{"formula": "iridium dioxide", "sg": "P42/mnm", "case": "Os hopping between interstitial positions", "xc": "r2SCAN", "remark": "a structure wasn't relaxed in its final electronic state", "Bader charge on Os at the saddle point [e]": 1.38, "local magnetic moment on Os in the transition state [Bohr magnetons]": 0, "relaxation volume at the saddle point [Å³]": 14.4, "nearest osmium-oxygen distance at the transition state [Å]": 1.99, "nearest osmium-iridium distance at the transition state [Å]": 2.46}
{"formula": "tungsten semicarbide", "sg": "P-31m", "case": "vacancy-mediated migration of Os, on W's site, paired with a vacancy of W", "xc": "r2SCAN", "Bader charge on Os at the saddle point [e]": -0.16, "local magnetic moment on Os in the transition state [Bohr magnetons]": 0, "relaxation volume at the saddle point [Å³]": -4.6, "nearest osmium-carbon distance at the transition state [Å]": 2.09, "nearest osmium-tungsten distance at the transition state [Å]": 2.64}
{"formula": "TiAlN2", "sg": "I41/amd", "case": "vacancy-mediated Os diffusion on the N sublattice, an ordered alloy", "xc": "r2SCAN", "osmium Bader net charge in the minimum-energy state [e]": -2.63, "Os magnetic moment in the lowest-energy configuration [Bohr magnetons]": 0, "relaxation volume in the lowest-energy state [Å³]": 18.7, "minimum Os-Al distance in the ground state [Å]": 2.19, "minimum Os-Ti distance in the ground state [Å]": 2.26, "minimum Os-N distance in the ground state [Å]": 2.34}